{"compound": "clean AlSb(110) surface", "system": "neutral Ga atom on Al's site, in-plane supercell area 1.61 nm²", "method": "r2SCAN+rVV10", "average bond length between Ga in the outermost atomic layer and its host neighbors [Å]": 2.63, "avg. Ga-host bond length (Ga in atomic layer 2) [Å]": 2.67, "⟨d(Ga–host)⟩ for Ga in atomic layer 3 [Å]": 2.66, "average Ga–host bond length in the fourth layer [Å]": 2.66, "mean bond length ⟨d(Ga–host)⟩ for Ga at a site in the 6th atomic layer [Å]": 2.66}